First-principles data

1. β-cristobalite-type GeO2 (I-42d, no. 122): hybrid DFT (HSE06) (remark: doubtful: two programs disagree under PBEsol) unit-cell edge length a 5.124 Å, average distance from each atom to its closest neighbor 1.737 Å, average bond length from Ge to its 4 closest atoms 1.737 Å
2. InGa5Te3Se3, neutral Se vacancy (site 1 of 3) in a sheet, 36-atom cell: DFT (LDA) (remark: doubtful) electron affinity (EA) 3.75 eV